CCSD(T)//ωB97X-D3(BJ) gives the dissociative attachment process e + GaCl$_3$(AsH$_3$) → Cl⁻ + GaCl$_2$(AsH$_3$) in the gas phase (remark: not checked against measurements) a thermodynamic threshold energy at 0 K of 0.83 eV.